{"formula": "second intermediate in the aqueous cleavage of the Si-H bond of SiH2(NH2)-H (a cluster model of hydrogen-rich nitride or polysilazane) by OH⁻", "case": "3 further explicit waters, etchant at 1 mol/L, associative path; at this point: adduct", "xc": "ωB97M-V/SMD//B3LYP-D4", "Wiberg bond index of the Si–H bond to the leaving group": 0.89, "IAO charge on the central Si atom [e]": 0.99, "leaving H atom charge (IAO) [e]": -0.21, "Wiberg index of the Si–O bond just formed": 0.62}
{"formula": "transition state in the aqueous oxidation of the Si-H bond of Si-H on the dimer of a nine-atom cage cut from Si(100) and capped with H (a cluster model of silicon) by H2O2 with HCl", "case": "3 further explicit waters, etchant at 1 mol/L, its parts already together, one-step oxidation; at this point: Si-O forms, H-O forms, Si-H breaks, O-O breaks and H transfer", "xc": "ωB97M-V/SMD//B3LYP-D4", "remark": "probably too high, as this functional overestimates saddles with a long O-O bond", "Wiberg bond index of the Si–H bond to the leaving group": 0.68, "IAO charge on the central Si atom [e]": 0.09, "leaving H atom charge (IAO) [e]": 0.00, "bond order (Wiberg) of the nascent Si–O bond": 0.11}
{"formula": "the transition state in the aqueous oxidation of the Si-H bond of SiH2(SiH3)-H (a cluster model of silicon) by H2SO5", "case": "3 further explicit waters, etchant at 1 mol/L, its parts already together, one-step oxidation; at this point: Si-O forms, H-O forms, Si-H breaks, O-O breaks and H transfer", "xc": "ωB97M-V/SMD//B3LYP-D4", "remark": "probably too high, as this functional overestimates saddles with a long O-O bond", "Wiberg bond index of the Si–H bond to the leaving group": 0.63, "IAO charge on the central Si atom [e]": 0.46, "leaving H atom charge (IAO) [e]": -0.01, "bond order (Wiberg) of the nascent Si–O bond": 0.11}
{"formula": "second transition state in the aqueous cleavage of the Si-H bond of SiH2(NH2)-H (a cluster model of hydrogen-rich nitride or polysilazane) by HF2⁻", "case": "3 further explicit waters, etchant at 1 mol/L, associative path; at this point: Si-F forms", "xc": "ωB97M-V/SMD//B3LYP-D4", "Wiberg bond index of the Si–H bond to the leaving group": 0.84, "IAO charge on the central Si atom [e]": 1.04, "leaving H atom charge (IAO) [e]": -0.24, "bond order (Wiberg) of the nascent Si–F bond": 0.16}